DFT results

1. wurtzite ZnO, Ag_Zn-Va_O complex, charge +2, spin 1/2, about Cs symmetry, nucleus: Zn with 4 O at 1.96 to 2.01 Å, 3.28 Å from the atom with the most spin, mean of 2 alike: r²SCAN on HSE06 geometries (remark: the isotropic part lacks core polarization) isotropic ⁶⁷Zn hyperfine coupling a -5.85 MHz, axial ⁶⁷Zn hyperfine coupling b (A∥ = a + 2b) -0.77 MHz